DFT results

Crystal & Symmetry & Case & Theory & Remark & Energy difference ΔE with respect to the P63mc ordered configuration [meV per atom] \\
\hline
HfTiAsSb & P3m1 & P3m1 order with 25% unlike pairs & r2SCAN-L & doubtful: it includes the strain energy of another functional's geometry & -54.95 \\
Ga2 S1 Te1 & P-6m2, hexagonal & P3m1 order with 0% unlike pairs & MS-B86bl & doubtful: it includes the strain energy of another functional's geometry & -0.009 \\
As3 Ga4 Sb1 & Cmc21, orthorhombic & - & DFT-PBEsol & - & 2.446 \\
VCrGaC & P3m1 & P3m1 order with 17% unlike pairs & MACE-MPA-0 (machine-learned potential) & - & -7.503 \\
Ga2 Se1 Te1 & P-3m1, trigonal & P-3m1 order with 17% unlike pairs & HSE06+D3 & - & -0.142 \\
Co4 Nb1 Ta1 & P-3m1, trigonal & P-3m1 order with 62% unlike pairs & HSE12s & doubtful: it includes the strain energy of another functional's geometry & 5.303 \\
Al2 Ga1 Sb3 & P3m1, trigonal & P3m1 order with 17% unlike pairs & MS-B86bl & doubtful: the differences between the cells may be largely numerical noise or rounding & -0.704 \\
SrCaNI & P-6m2 & P3m1 order with 100% unlike pairs & DFT-r2SCAN & - & 0.323 \\